MnHfN2 (P3m1, No. 156) by r2SCAN+rVV10 (remark: doubtful: a missing or small moment may come from starting with too little spin, or none) => near-Fermi-level density of states (DOS, window half-width ≈ 0.2 eV) 0.534 states/eV per atom, mean Fermi velocity ⟨vF⟩ 3.214 10⁵ m/s
Pd2PtAg (P4/mmm) by r²SCAN => near-Fermi-level density of states (DOS, window half-width ≈ 0.2 eV) 1.336 states/eV per atom, mean Fermi velocity ⟨vF⟩ 2.666 10⁵ m/s
WRuIr2 (P4/mmm, No. 123) by MS2 => near-Fermi-level density of states (DOS, window half-width ≈ 0.2 eV) 0.457 states/eV per atom, mean Fermi velocity ⟨vF⟩ 5.540 10⁵ m/s
Co4PtNi (P6/mmm, No. 191), at 9 GPa by r²SCAN => near-Fermi-level density of states (DOS, window half-width ≈ 0.2 eV) 0.744 states/eV per atom, near-EF spin polarization -65.86 %, highest spin magnetic moment among all atomic sites 2.063 μ_B